Task: estimate the r2SCAN+rVV10 result for an unsupported 8-cation-layer HfO$_{2}$ (101) slab cleaved from the tetragonal P42/nmc phase (orientation given for a 3.6 × 3.6 × 5.2 Å bulk cell, top and bottom each with 4 × (O exchanged for 2 F) per 45 Å²) (remark: not checked against measurements; it may have no barrier to the lower form; only metastable).
Answer: mean bond length of F bound to 3 cations (inside the film) 2.18 Å and mean Bader charge of F bound to 3 cations (inside the film) -0.78 e

Q: What does r2SCAN+rVV10 give for an M-phase (P21/c) ZrO$_{2}$ (110) film with 8 layers of metal ions and vacuum on both sides (3 O removed per 39 Å² of each surface, with 2 F added in place of each) (remark: not checked against measurements)?
A: The mean bond length of F bound to 3 cations (inside the film) is 2.21 Å and the mean Bader charge of F bound to 3 cations (inside the film) is -0.79 e.